Simulation summary

formula, space group, case, method, remark, result
1T-tantalum disulfide, -, -, DFT (LDA), -, density of states within about 0.2 eV of the Fermi level 0.483 states/eV per atom; mean Fermi velocity 5.503 10⁵ m/s
Cu2ZnGeSTe3, "Cm, no. 8", -1.2% biaxial strain parallel to (001), DFT-r2SCAN, -, "density of states within about 0.2 eV of the Fermi level 0.039 states/eV per atom; energy relative to the unstrained cell 1.731 meV/atom; mean in-plane stress, positive in tension -0.917 GPa"
Cd2PbSiSb4, "I-42m, no. 121", -, DFT (LDA), -, density of states within about 0.2 eV of the Fermi level 0.276 states/eV per atom
Zr4N3, "R-3m, no. 166", -, r2SCAN-L, -, density of states within about 0.2 eV of the Fermi level 0.557 states/eV per atom
Cs2Lu2Bi2S, "I4/mmm, no. 139", -, DFT-PBEsol, -, density of states within about 0.2 eV of the Fermi level 0.285 states/eV per atom
Ga2B3N3P2, I-4m2, -, DFT-r2SCAN, doubtful: it relaxed to a cell whose proportions differ from the given one's by over 8%, density of states within about 0.2 eV of the Fermi level 0.238 states/eV per atom
MnPt2Co3, "C2/m, no. 12", "ε_[010] = +1.5%, uniaxial", DFT-r2SCAN, -, density of states within about 0.2 eV of the Fermi level 0.684 states/eV per atom; spin polarisation near the Fermi level -55.01 %; largest spin moment on one atom 3.822 μB
WGe2 (tungsten digermanide), "I4/mmm, no. 139", -, MS-PBEl, -, density of states within about 0.2 eV of the Fermi level 0.260 states/eV per atom; mean Fermi velocity 4.569 10⁵ m/s